At the PBEsol+D3 level, B2PAs in I-42d, No. 122 (-1.5% uniaxial strain along [110]) shows a volume of 12.2 Å³/atom.